Computed values

| Crystal | System | Functional | Remark | Thermodynamic charge-state transition energy (+2/+1) from the top of the silicon valence band [eV] | Thermodynamic charge-state transition energy (+1/0) from the top of the silicon valence band [eV] | Thermodynamic charge-state transition energy (0/-1) from the top of the silicon valence band [eV] | Thermodynamic charge-state transition energy (0/-2) from the top of the silicon valence band [eV] |
|---|---|---|---|---|---|---|---|
| a Si vacancy near the interface of SiO2 on Si(001) (model 3) | 0.6 Å into the Si from interface 2, at a site bonded to 2 O + 2 Si | TASK | one site in one model; one charge is only metastable; includes a wider rearrangement of the stack; not converged with the cell's size; the same calculation in HSE06 missed its lab check | -1.88 | -0.08 | 1.52 | 1.20 |